Calculated properties

the gas-phase reaction La(NMe2)3 + NH3 → La(NH2)(NMe2)2 + HNMe2; transition-state theory on PBE0-D3(BJ) (remark: not checked against measurements; the saddle lies below the separated products; the reactants first form a complex; the barrier from the reactants' complex may be much higher); log10 of the rate per molecule in s⁻¹ at a co-reactant partial pressure of 100 Pa and 300 °C: 6.3; log10 of the rate per molecule in s⁻¹ at a co-reactant partial pressure of 100 Pa and 400 °C: 5.8
Ge-Ge scission by H2O(l) (Ge model cluster: Ge(GeH<sub>3</sub>)<sub>3</sub>-GeH<sub>3</sub>), 3 additional explicit water molecules, pure water, direct pathway without an adduct; ωB97M-V/SMD//B3LYP-D4 (remark: this method missed its lab check; no saddle was found, so a constrained structure stands in for it); Gibbs energy change ΔG at 25 °C on going from the separate reactants to the first transition state (in which Ge–O forms, Ge–Ge breaks and H is transferred): 184.3 kJ mol⁻¹
Rh(111) with 1.0×10¹⁴ cm⁻² Cl adsorbed on the terrace, etch step *RhCl + *Cl → RhCl2(g) (the Rh is an adatom, and takes Cl from the terrace), surface area of 0.99 nm² per cell; r²SCAN+rVV10 (remark: not checked against measurements; a higher saddle may lie on the way; r2SCAN+rVV10's magnetism here may be an artefact; the open-shell product is less sure); max_(i<j) (E<sub>j</sub> − E<sub>i</sub>) along the reaction path, including desorption: 4.56 eV
bare Mo(110), C atom (bonded to 2 C and N, and to Mo of the surface; C-C 1.41 to 1.45 Å, C-N 1.43 Å, C-surface Mo 2.47 Å) of intact adsorbed benzotriazole, coverage 0.89 per nm²; r²SCAN+rVV10; height relative to the topmost heavy atom of the surface before adsorption: 2.1 Å
CaF2(111), reaction Ca* + 2 F* + CH3COOH(g) → Ca vacancy + CaF(CH3COO)(g) + HF(g) at a top Ca atom (originally bonded to 7 F), 1.52 nm² cell; RPBE//r²SCAN+rVV10 (remark: r2SCAN+rVV10 missed its lab check on which materials etch); overall reaction energy per atom removed: 4.47 eV
one F atom replacing one O atom in amorphous In-Ga-Zn oxide (In:Ga:Zn atomic ratio 2:3:1), at an O site with original bond lengths of 1.86 and 1.87 Å (Ga–O) and 2.30 Å (In–O), E<sub>F</sub> at the CBM, relative to ½F<sub>2</sub> and ½O<sub>2</sub>; DD-PBE0 (remark: a learned potential made the glass; not checked against measurements; one site in one model); E^f (q = +1): -0.21 eV; E^f (q = -1): 0.12 eV
non-crystalline In–Ga–Zn oxide with [In]:[Ga]:[Zn] = 1:3:2, O atom (bonded to 1 In, 2 Ga and 1 Zn at 1.96 to 2.19 Å), pristine, quenched model 5; r²SCAN with semicore states (remark: such values missed their lab check; a learned potential made the glass); C_Q(¹⁷O): -1.53 MHz
bare, unpassivated (110) RuAl, C atom (in C2H5; bonded to 3 H and C, and to Ru of the surface) of reacted ZnEt2 (split into C2H5Zn (on Ru) and C2H5 (on Ru)), surface concentration Γ = 1.00 nm⁻²; RPBE ΔSCF on r²SCAN+rVV10 geometries (remark: its lab check passed, but had no case like this; other products may be lower); BE(C 1s) relative to the Fermi edge with single-line experimental calibration: 285.11 eV
bulk HfO2 (space group P21/c), etch reaction HfO2(s) + 4 Htfac(g) → Hf(tfac)4(g) + 2 H2O(g) (tfac = trifluoroacetylacetonate); HSE06-D3(BJ)//r²SCAN+rVV10 (remark: only r2SCAN+rVV10 has a lab check's verdict); overall reaction energy per atom removed: 0.04 eV
amorphous ternary oxide containing gallium and zinc in a mole ratio of 1 to 2, O atom (bonded to 1 Ga and 3 Zn; 3.72 Å from the defect) at interstitial H (charge +1; as a hydroxyl; nearest metals Zn at 2.5 Å, Zn at 2.5 Å, Zn at 2.7 Å, Zn at 2.9 Å and Zn at 3.2 Å); HSE06 on r²SCAN geometries (remark: such values missed their lab check; a learned potential made the glass; includes a lasting rearrangement of the glass); C_Q(¹⁷O): 3.37 MHz
reaction of HCl with Si(OH)(NHSiH<sub>3</sub>)<sub>3</sub> in water to give SiH<sub>3</sub>(NH<sub>2</sub>) and SiCl(OH)(NHSiH<sub>3</sub>)<sub>2</sub>, un-ionized molecules at 1 M in pure water, without explicit solvation; r²SCAN-D4/SMD//B3LYP-D4 (remark: checked against only a few measurements); change in Gibbs energy on reaction at 25 °C: -33.4 kJ mol⁻¹
MoO2Cl2 adsorbed on bare Cu(100), coverage 0.99 per nm², reacted: split into MoO2Cl (on Cu) and Cl (on Cu), 1 Mo-Cl bond opened; r²SCAN+rVV10 (remark: this method missed its lab check; other products may be lower); adsorption energy of the reacted state relative to the gas-phase molecule (negative if exothermic): -2.49 eV